Compound  Symmetry  Case  Method  Remark  Result
ordered Cs1.5K0.5LiSb  Pm  -  PBEsol+D3  -  hole effective mass mh* harmonically averaged over directions 2.862 mₑ
CuGeO3  -  nanosheet  DFT (r2SCAN)  -  largest local magnetic moment (spin contribution) 0.688 μB
CaP  P-62m  Pb substituting for P (site 1 of 2), 1 in 18  mBEEF  doubtful  net spin magnetisation per cell 0.500 μB; largest local magnetic moment (spin contribution) 0.099 μB
ordered AgGaS1.5Te0.5  C2  -  hybrid DFT (HSE06)  -  calculated max. energy gap near EF 1.948 eV; calculated occupied-unoccupied gap 1.948 eV